{"formula": "amorphous indium gallium oxide with an atomic In:Ga ratio of 1:1", "case": "Ga atom (bonded to 4 O; 2.77 Å from the defect) at an O vacancy with one H 2.1 Å away (charge -1; as H on metal; the missing O was bonded to 3 Ga; the metals nearest to the vacant site are Ga at 1.7 Å, In at 1.7 Å, Ga at 2.7 Å, Ga at 3.3 Å and Ga at 3.4 Å)", "xc": "HSE06 on r2SCAN geometries", "remark": "such values missed their lab check; a learned potential made the glass; metals trap two of the electrons, and in HSE06 such forms are almost never as stable as charge +1; includes a lasting rearrangement of the glass", "NQCC C_Q for Ga-71 [MHz]": 13.3}